Computed values

- α-technetium trichloride, Se dopant on a Cl site (Se_Cl) (site 2 of 3), 1 in 18: DD-PBE0 (remark: doubtful: the cells may be in different spin or electronic states, so their differences needn't come from the stated change) calculated widest gap near the Fermi level 1.501 eV, calculated gap between filled and empty levels 1.501 eV
- tantalum digermanide (space group P6222), (11-20) surface plane, 9.1 Å film: PET-MAD-S 1.6 (machine-learned potential) surface energy 1.55 J/m2
- BaAu12 (space group C2/m): r2SCAN+D3(BJ)-ATM+SOC density of states within about 0.4 eV of the Fermi level 0.246 states/eV per atom
- K2As3 (space group Fmmm), neutral K vacancy (10-fold site), 30-atom cell: DFT-HSE06 calculated widest gap near the Fermi level 0.797 eV, calculated gap between filled and empty levels 0.000 eV
- HfVF6 (space group Fm-3m), Nb dopant on a vanadium site (Nb_V), 1 in 4: DFT-PBEsol (remark: doubtful: a missing or small moment may come from starting with too little spin, or none) net spin moment of the cell 6 μB
- CsRb4Br5 (space group I4/mmm), (110) surface plane, 6.9 Å film: DFT-HSE06 calculated smallest direct gap 5.258 eV
- Fe4CoPdNi2 (space group I4mm), (100) surface plane, 5.4 Å film: DFT-r2SCAN net magnetic moment 2.00 μB/atom
- Y2FeIrGa4 (space group Amm2): HISS (remark: not the ground state) calculated band gap 0.00 eV
- Ba3V2O8 (space group R-3m): MS0 (remark: doubtful: it includes the strain energy of another functional's geometry) formation energy -3.07 eV/atom
- VMoIr6 (space group P-6m2), neutral Mo on the Ir site (Mo_Ir) (site 2 of 2), 24-atom cell: DFT (LDA) density of states within about 0.4 eV of the Fermi level 0.600 states/eV per atom
- CsK2AsO4 (space group I-42m), (100) surface plane, 15.9 Å film: DFT-HSE06 calculated smallest direct gap 4.435 eV
- In3Ga2P5 (space group I-4m2): DFT-PBEsol lowest optical phonon at the zone centre (negative if imaginary) 52.55 cm⁻¹